DFT results

PdSe2 (space group Pa-3), Cu substituting for Pd, 1 in 8
functional: PW91
density of states within about 0.4 eV of the Fermi level: 0.548 states/eV per atom

LiAgCl$_{2}$ (space group Pmmn)
functional: DFT (PBEsol)
formation energy: -1.1 eV per atom

CoNiGeSi (010) surface (space group P2$_{1}$/m), t$_{film}$ = 6.5 Å
functional: RPBE
work function: 4.3 eV

Cd$_{3}$ZnSe$_{4}$ (space group Pmm2)
functional: DFT-LDA
hole mass (harmonic mean over directions): 0.127 m_e
shear modulus (Hill average): 19.26 GPa
Young's modulus (Hill average): 52.13 GPa